Simulation summary

According to rev-vdW-DF2, Ir(CH₂CHCH₂)₂* on Ir(100) has a shortest adsorbate-surface Ir-Ir bond length of 2.50 angstrom, a minimum adsorbate–surface C–Ir distance of 2.13 angstrom, a r(Ir–C) within the adsorbate of 2.11 angstrom and a max. C-C bond length (adsorbate) of 1.49 angstrom.